Simulation summary

- Σ87 (11 -7 2)[11-2] symmetric tilt grain boundary in bcc W: r2SCAN meta-GGA (remark: this method missed its lab check) grain boundary energy 2.888 J/m^2, V$_{xs}$/A 0.36 Å
- amorphous Al2O3 with 7.2 OH per nm², reaction O-H* + Mo(NtBu)2(NMe2)2 → O-Mo(NtBu)2(NMe2)* + HNMe2 (Mo(NtBu)2(NMe2)2 = bis(tert-butylimido)bis(dimethylamido)molybdenum) at a full inhibitor layer of aniline (bound by aniline + OH* → C6H6N* + H2O; 4.5 per nm²), 1.11 nm² cell, gas at 10 Pa: transition-state theory on rev-vdW-DF2//r2SCAN+rVV10 (remark: not checked against measurements; a surface atom is drawn up, over an unknown barrier; crowded by its periodic images; from a constrained structure, not a true saddle; one patch of a glass that a learned potential made; the final products' energy is unknown; the slab has a lower form; with estimated vibrations) log10 of the site-normalized net reaction rate in s⁻¹ at 150 °C, with competing channels neglected -127.1, log10 of the site-normalized net reaction rate in s⁻¹ at 250 °C, with competing channels neglected -103.9, log10 of the site-normalized net reaction rate in s⁻¹ at 350 °C, with competing channels neglected -88.1
- hydroxylated α-quartz SiO$_2$(0001) with 9.7 geminal silanols per nm², etch step (*O)SiF3 + HF(g) + H2O(g) → *OH + H2O(g) + SiF4(g) (HF breaking the last Si-O back bond, with H2O as the proton's relay; once the site has reacted with 1 HF), 1.44 nm² cell: rev-vdW-DF2//r2SCAN+rVV10 (remark: not checked against measurements) co-adsorption energy of both molecules before reaction (negative if bound) -1.09 eV, energy of reaction between the separated reactants and the separated products -0.38 eV, energy of reaction from the isolated reactants to the adsorbed products, without desorption -0.70 eV, desorption energy of the two gaseous products together 0.32 eV
- AlN, $\mathrm{O_{N}}$–$\mathrm{C_{N}}$ pair, charge 0: r2SCAN meta-GGA (remark: such values missed their lab check, which had only other elements) Al 2p E$_B$(defective) − E$_B$(pristine) in the initial-state picture for an atom 1.2 Å from the defect centre -0.01 eV, Al 2p E$_B$(defective) − E$_B$(pristine) in the initial-state picture for an atom 2.1 Å from the defect centre -0.69 eV, initial-state contribution to the Al 2p XPS binding-energy shift from the pristine crystal, averaged over 2 atoms 2.5 Å from the defect centre 0.69 eV, initial-state contribution to the Al 2p XPS binding-energy shift from the pristine crystal, averaged over 2 atoms 3.0 Å from the defect centre -0.70 eV, Al 2p E$_B$(defective) − E$_B$(pristine) in the initial-state picture for an atom 3.3 Å from the defect centre 0.64 eV, Al 2p E$_B$(defective) − E$_B$(pristine) in the initial-state picture for an atom 4.4 Å from the defect centre -0.05 eV
- the reaction CHNH2* → CHNH* + H* on Ru(10-11): optB88-vdW//rev-vdW-DF2 (remark: not checked against measurements) reaction energy E$_{rxn}$, non-interacting separate adsorbates -0.73 eV
- 3C-SiC [F-43m], Zn on Si's site, neutral, 2 unpaired electrons: PBEsol (partly with r2SCAN force constants) + T-matrix and Boltzmann transport (remark: the same calculation in r2SCAN missed its lab check; leaves out scattering by the defect's spin or reorientation; may not be converged in the phonon mesh; rough, as its spin state depends on the k-points) defect density threshold for 10% suppression of κ$_{ph}$ at T = 300 K 1.6e+18 cm⁻³, defect density threshold for 50% suppression of κ$_{ph}$ at T = 300 K 4.2e+19 cm⁻³
- wurtzite GaN with 6.25% Mg on the cation sublattice compensated by V_N on 2.08% of N sites, stress-free, one quasi-random Ga45Mg3N47 cell: r2SCAN+rVV10 effective coordination number of gallium 3.9, average length of bonds to Ga 1.941 Å, effective coordination number of magnesium 3.6, average length of bonds to Mg 2.019 Å, effective coordination number of nitrogen 4.0, average length of bonds to N 1.945 Å
- amorphous InGaZnO$_4$ quenched at 3 K/ps, O atom (bonded to 1 In, 1 Ga and 1 Zn; to 2 In, 1 Ga and 1 Zn without the defect; 1.84 Å from the defect) at interstitial H (charge -1; as a hydroxyl; nearest metals Zn at 2.3 Å, Ga at 2.3 Å, In at 2.5 Å, Ga at 2.8 Å and In at 2.8 Å): r2SCAN meta-GGA (remark: not checked against measurements; a learned potential made the glass; it may ionize in a larger cell; metals trap two of the electrons, and in HSE06 such forms are almost never as stable as charge +1; without the cell's charged background, about 0.2 eV higher per unit of positive charge; with the core hole its sign may differ) initial-state chemical shift of the O 1s binding energy from its mean in the defect-free film -0.19 eV, O 1s binding energy shift in the initial-state approximation, relative to the same atom without the defect -0.26 eV
- isolated neutral Cs–Ta diatomic system, lowest electronic state found, relative to the separate atoms: scalar-relativistic ωB97M-V (remark: not checked against measurements; lacks spin-orbit coupling, which matters here) interatomic potential at 2 Å 6.137 eV, interatomic potential at 2.2 Å 2.658 eV, interatomic potential at 2.4 Å 1.010 eV, interatomic potential at 2.6 Å 0.109 eV, interatomic potential at 2.8 Å -0.372 eV
- amorphous multicomponent oxide with In, Ga and Zn cations in a mole ratio of 1:1:2, O atom (bonded to 1 In and 3 Zn at 2.00 to 2.08 Å), defect-free, quenched sample 4: r2SCAN with semicore states (remark: such values missed their lab check; a learned potential made the glass) ¹⁷O quadrupole coupling C_Q (eQV_zz/h) -1.07 MHz
- elementary step *SiClN(C(CH$_3$)(NCH(CH$_3$)$_2$))(CH(CH$_3$)$_2$) → *SiN(C(CH$_3$)(NCH(CH$_3$)$_2$))(CH(CH$_3$)$_2$) + *Cl on the Ni/Si termination of NiSi(111): RPBE//rev-vdW-DF2 (remark: the surface itself rearranges) activation barrier relative to the adsorbed reactant 0.40 eV
- Si-terminated IrSi(011) with one Ir atom 0.6 Å below the surface replaced by Ga, axes b < a < c, Ga relaxes off the site: BEEF-vdW on rescaled rev-vdW-DF2 geometries (remark: the same calculation in rev-vdW-DF2 missed its lab check on pure metals) ΔE for host + GaH$_3$(g) → host with Ga in place of one Ir + 3/2 H$_2$(g) + Ir(s) -0.79 eV
- free-standing (011) slab of polar orthorhombic (Pca21) HfO$_2$ with 8 cation layers, polar axis c, with 1 H2O taken up on each face per 37 Å² cell: one-shot HSE06 on r2SCAN+rVV10 orbitals and geometries (remark: the same calculation in r2SCAN+rVV10 missed its lab check; includes the effect of the field from its faces' net charge; rough, as the bare film leaves this phase) total-energy change on adsorption per H$_2$O added to the pristine slab (negative if stabilizing) -0.925 eV
- HfO$_2$ (polar orthorhombic, No. 29) doped with Sc and Ta on 12.5% and 12.5% of the cation sites respectively, stress-free, one quasi-random Hf24Sc4Ta4O64 cell, single domain, axis 1 the long one and 3 along the polarization as counted from fluorite: HSE06 hybrid DFT (remark: not checked against measurements) C11 344 GPa, C22 411 GPa, C33 404 GPa, C23 127 GPa, C13 91 GPa, C12 129 GPa
- Si$_{0.5}$Ge$_{0.5}$(100)-(2×1) with its dimer atoms each bearing one H, etch step (*Ge)2(*SiH)GeH + CF3(g) → (*Ge)2(*SiH)Ge• + CHF3(g) (CF3• taking H), 1.22 nm² cell: r2SCAN+rVV10 (remark: one random arrangement of the alloy) ΔZPE_ads (before reaction) 0.02 eV, reaction ZPE change, ΔZPE_rxn (separated products minus separated reactants) 0.15 eV
- a-Si$_3$N$_4$ with an areal density of 4.3 per nm² for NH$_2$ and 4.3 per nm² for NH, reaction [CHO2]* + Hf(NMe2)4 → NMe2* + [CHO2]Hf(NMe2)3 (Hf(NMe2)4 = tetrakis(dimethylamido)hafnium) at a full inhibitor layer of HCOOH (bound by HCOOH + NH2* → CHO2* + NH3; 4.3 per nm²), 1.16 nm² cell: HSE06-D3(BJ)//r2SCAN+rVV10 (remark: not checked against measurements; an unconfirmed saddle; its edge-sharing tetrahedra may be unusually reactive; one patch of a glass that a learned potential made; other bonds change too; the slab has a lower form) ΔE$_{TS}$ (vs. separated reactants) -0.18 eV, transition-state energy relative to the adsorbed state 0.84 eV